Simulation summary

Calculations on a substitutional C impurity at the O site in ZnO (charge +1, spin 3/2, about C3v symmetry, nucleus: Zn with 3 O at 1.93 to 1.94 Å and 1 C at 2.14 Å, 2.14 Å from the atom with the most spin, mean of 3 alike) with HSE06 (remark: this charge is never the stable one) yield a ⁶⁷Zn quadrupolar coupling constant C_Q of 32.7 MHz, an asymmetry parameter η of 0.08, a Voronoi spin population of the atom of 0.110 electrons, an integrated s spin density inside the atomic PAW sphere of 0.001 electrons, a p-projected spin magnetization within the atom's PAW sphere of 0.038 electrons and a d-orbital spin population in the atom's PAW sphere of 0.051 electrons.
Calculations on a Ga vacancy in monoclinic InGaZnO4 (P2/m, No. 10) (Ga and Zn ordered in rows, charge -2, spin 1/2, about Cs symmetry, nucleus: Zn with 4 O at 1.95 to 2.01 Å, 1.97 Å from the atom with the most spin, mean of 2 alike) with r²SCAN on HSE06 geometries (remark: this charge is never the stable one; a lower, rearranged state exists; the state is in doubt; the sign means little, as η is near 1) yield a ⁶⁷Zn quadrupolar coupling constant C_Q of 10.7 MHz.